First-principles data

Formula	Symmetry	System	Functional	Remark	Isotropic HFCC of ²⁹Si [MHz]	Anisotropic HF interaction constant b for ²⁹Si (defined by A∥ = a + 2b) [MHz]
4H-SiC	P63mc	vanadium (V, which isn't a vacancy) on Si's site next to a vacancy of Si, 4H polytype, charge -2, spin 1/2, on the hexagonal site of Si and the quasi-cubic site of Si, about C1 symmetry, nucleus: Si with 4 C at 1.83 to 1.91 Å, 1.83 Å from the atom with the most spin, the higher in isotropic coupling's size of 2 such	DD-PBE0 on HSE06 geometries	the ground state is unsure; the isotropic part lacks core polarization	26.4	0.92
α-quartz SiO2	P3221	C on O's site next to interstitial K, charge 0, spin 1/2, about C1 symmetry, nucleus: Si with 3 O at 1.60 to 1.64 Å and 1 C at 1.84 Å, 1.84 Å from the atom with the most spin	HSE	the isotropic part lacks core polarization	41.9	-1.26
diamond cubic Si	#227	complex formed by a substitutional Au impurity and vanadium at an interstitial site, charge -1, spin 3/2, about C3v symmetry, nucleus: Si with 4 Si at 2.32 to 2.36 Å, 4.81 Å from the atom with the most spin, mean of 3 alike	PBEsol on HSE06 geometries	sensitive to the k-mesh; the isotropic part lacks core polarization	-17.0	-0.64
zircon-type HfSiO4	-	substitutional La impurity at the Hf site (LaHf), charge 0, spin 1/2, about C1 symmetry, nucleus: Si with 4 O at 1.61 to 1.66 Å, 2.85 Å from the atom with the most spin	PBEsol on HSE06 geometries	the defect's images may have set the spin's place; the isotropic part lacks core polarization	10.8	-0.46
β-Si3N4	P63/m	Rh on Si's site, charge -1, spin 1, about C1 symmetry, nucleus: Si with 4 N at 1.66 to 1.76 Å, 2.91 Å from the atom with the most spin	DD-PBE0 on HSE06 geometries	the isotropic part lacks core polarization	-3.80	0.51